Computed values

Q: What does r2SCAN+U give for VB2F8 (C2/c, #15)?
A: The depth of the opposite-spin VBM below the overall VBM is 4.21 eV and the opposite-spin CBM relative to the overall CBM is 0.94 eV.

Q: What does r2SCAN+rVV10 give for C14H20N2NiO8S2 (P-1, #2)?
A: The depth of the opposite-spin VBM below the overall VBM is 0.28 eV and the opposite-spin CBM relative to the overall CBM is 0.01 eV.

Task: estimate the r2SCAN+U result for the calcium iron neptunium oxide CaFe2NpO6 (P1, #1).
Answer: depth of the opposite-spin VBM below the overall VBM 0.04 eV and opposite-spin CBM relative to the overall CBM 0.24 eV

Task: estimate the r2SCAN+U result for the cesium potassium plutonium bromide CsK2PuBr6 (P21/c, #14).
Answer: depth of the opposite-spin VBM below the overall VBM 1.09 eV and opposite-spin CBM relative to the overall CBM 1.71 eV

Task: estimate the r2SCAN+rVV10 result for C14H16MnN2O6 (P21/c, #14).
Answer: depth of the opposite-spin VBM below the overall VBM 2.21 eV and opposite-spin CBM relative to the overall CBM 0.13 eV

Task: estimate the r2SCAN result for Cu6OF11 (P1).
Answer: depth of the opposite-spin VBM below the overall VBM 0.06 eV and opposite-spin CBM relative to the overall CBM 0.69 eV

Q: What does r2SCAN+U give for CrAsO4 (Imma, #74)?
A: The depth of the opposite-spin VBM below the overall VBM is 0.06 eV and the opposite-spin CBM relative to the overall CBM is 0.18 eV.

Task: estimate the r2SCAN+rVV10 result for HgPaCl4 (Imma).
Answer: depth of the opposite-spin VBM below the overall VBM 0.43 eV and opposite-spin CBM relative to the overall CBM 0.49 eV

Task: estimate the r2SCAN+U result for the sodium zinc manganese oxide Na2ZnMn2O6 (C2/m, #12).
Answer: depth of the opposite-spin VBM below the overall VBM 0.19 eV and opposite-spin CBM relative to the overall CBM 0.93 eV

Q: What does r2SCAN+rVV10 give for K4Ce3PuS8 (R-3m)?
A: The depth of the opposite-spin VBM below the overall VBM is 0.05 eV and the opposite-spin CBM relative to the overall CBM is 0.57 eV.

Q: What does r2SCAN+U give for the thallium magnesium manganese oxide TlMg4Mn6O15 (R32, #155)?
A: The depth of the opposite-spin VBM below the overall VBM is 1.41 eV and the opposite-spin CBM relative to the overall CBM is 1.28 eV.

Q: What does r2SCAN+rVV10 give for the cesium cerium yttrium sulfide Cs4Ce3YS8 (R-3m, #166)?
A: The depth of the opposite-spin VBM below the overall VBM is 0.03 eV and the opposite-spin CBM relative to the overall CBM is 0.03 eV.